Simulation summary

formula, symmetry, case, method, substitutional energy [eV]
scheelite-type BaWO4, "I4_1/a, No. 88", "Ag(W) defect, substitution level 1/4", r²SCAN+rVV10, 14.71